ZrCl$_4$ on α-cristobalite SiO$_2$(101) with 4.9 single silanols per nm², coverage 0.61 per nm², intact; ωB97M-V//r2SCAN+rVV10 (remark: the same calculation in r2SCAN+rVV10 missed its lab check); adsorption energy (negative if bound) -1.15 eV